DFT results

- CuMg2GaSe4 (#121): DFT-HSE06 computed minimum direct band gap 2.26 eV
- Li2PbF6 (P-31m): r²SCAN+rVV10 hole effective mass in the heaviest direction 11.76 m_0, splitting between the top two valence bands at the VBM 0.24 eV, minimum interband spacing to the next-higher band over near-edge electron states 5.00 eV, smallest energy separation to the next band among states near the valence band maximum 0.00 eV